Computed values

Task: estimate the DFT-HSE06 result for a stack of monoclinic HfO2(010) between TiN(001) electrodes (interface 1) (remark: one small model of the interface; this method failed its lab check).
Answer: electron barrier height ΦB,n at the electrode/oxide interface 1.01 eV